Computed values

Cu6CaO8 (space group No. 12) / r2SCAN+U+rVV10 / bulk modulus K: 109 GPa